Computed values

1. third intermediate in the aqueous cleavage of the Si-P bond of SiH2(OH)-PH2 (a cluster model of phosphorus-doped silicon) by HF with H3O⁺, 3 further explicit waters, etchant at 1 mol/L, its parts already together, associative path; at this point: adduct: B3LYP-D4/C-PCM distance between the central Si and the leaving P 2.639 Å, Si–F distance to the incoming group 1.686 Å, angle θ between the newly formed bond and the bond to the leaving group (LG) 88 deg
2. second transition state in the aqueous oxidation of the Si-P bond of SiH2(OH)-PH2 (a cluster model of phosphorus-doped silicon) by H2O2 with HCl, 3 further explicit waters, etchant at 1 mol/L, its parts already together, multistep oxidation; at this point: P-O forms, Si-P breaks, O-O breaks and H transfer: B3LYP-D4/C-PCM distance between the central Si and the leaving P 2.383 Å, imaginary frequency magnitude 415 cm⁻¹